Computed values

r2SCAN gives Sr$_{5}$Nb$_{4}$O$_{15}$ [P$\bar{3}$c1] a shear modulus of 66 GPa and a Young's modulus of 171 GPa. r²SCAN+rVV10 gives pyrochlore Y$_{2}$Mn$_{2}$O$_{7}$ a shear modulus of 123 GPa and a Young's modulus of 310 GPa. r2SCAN predicts that Sc$_{5}$NbN$_{6}$ [C2/m] has a shear modulus of 179 GPa and a Young's modulus of 427 GPa. r²SCAN+rVV10 gives RuAl$_{3}$ [P4$_{2}$/mnm] a shear modulus of 73 GPa and a Young's modulus of 184 GPa. r2SCAN gives PbSn$_{3}$O$_{5}$ [P2$_{1}$] a shear modulus of 25 GPa and a Young's modulus of 63 GPa. r²SCAN+rVV10 gives Cs$_{2}$ThTe$_{3}$ [C2/m] a shear modulus of 12 GPa and a Young's modulus of 30 GPa. r2SCAN gives Ag3Zr2F14 [P-1] a shear modulus of 20 GPa and a Young's modulus of 51 GPa. r²SCAN+rVV10 predicts that inverse perovskite La$_{3}$InO has a shear modulus of 42 GPa and a Young's modulus of 105 GPa.